First-principles data

According to rev-vdW-DF2, SbBr₃(s) (molecular crystal, space group Pnma, 4 formula units per primitive cell) has an average antimony–bromine bond length of 2.596 Å, a closest approach of antimony and bromine atoms in different molecules of 3.41 Å and an intermolecular d_min(Br···Br) of 3.62 Å.